B19 NbPt
functional: TM
heat of formation: -0.64 eV per atom

U2SOTe2 (P-4m2, tetragonal), 1/1 SL
functional: DFT-PBEsol
heat of formation: -1.29 eV per atom

Y5C (R-3m)
functional: SevenNet-0 (machine-learned potential)
compression modulus: 48 GPa

CdSbP (R3m, rhombohedral)
functional: hybrid DFT (HSE06)
theoretical bandgap energy: 0.00 eV

CaMgNbN3 (C2, monoclinic)
functional: DFT-PBEsol
m_h* (harmonic average over directions): 0.594 m_e

Hf2AuIn (I4/mmm)
functional: rVV10
remark: doubtful: it includes the strain energy of another functional's geometry
heat of formation: -0.25 eV per atom

Ag2AlInSe4 (P2_1, monoclinic), 2/2 SL
functional: PET-OMat-S (machine-learned potential)
G_VRH: 13.12 GPa
VRH Young's modulus: 35.54 GPa
Poisson's ratio (Voigt–Reuss–Hill average): 0.355
polycrystalline longitudinal elastic wave velocity v_l: 3.385 km/s
S-wave velocity of the polycrystalline material: 1.607 km/s
θ_D from the mean sound velocity: 178.3 K

KBaSb (P6_3/mmc, hexagonal)
functional: PET-OMAD-S+D3(BJ) (machine-learned potential)
elastic modulus C44: 18.56 GPa
Poisson's ratio (Voigt–Reuss–Hill average): 0.253
polycrystalline longitudinal elastic wave velocity v_l: 3.238 km/s
S-wave velocity of the polycrystalline material: 1.862 km/s
θ_D from the mean sound velocity: 187.9 K

TiMoS2Se2 (P3m1, trigonal)
functional: rVV10
heat of formation: -0.94 eV per atom

V6GaNi (Pm-3, cubic), 1/1 SL
functional: PET-OMat-S (machine-learned potential)
average volume per atom: 13.2 Å^3/atom

RbKH2S2O6 (P1, triclinic), 1/1 SL
functional: DFT (LDA)
CBM effective mass: 1.38 m_e

nickel(IV) oxide (NiO2), atomically thin sheet, two stacked monolayers, same orientation, oxygen above deeper-lying oxygen
functional: HISS
electron affinity χ: 6.90 eV